DFT results

We ran r2SCAN on HSE06 geometries on carbon in an interstitial position next to substitutional indium in silicon (charge 0, spin 1/2, about Cs symmetry, nucleus: Si with 4 Si at 2.32 to 2.36 Å, 3.36 Å from the atom with the most spin, mean of 2 alike) (remark: sensitive to the k-mesh; the isotropic part lacks core polarization) and found that its ²⁹Si Fermi contact term is -49.5 MHz and its anisotropic ²⁹Si hyperfine constant b (A∥ = a + 2b) is -5.58 MHz.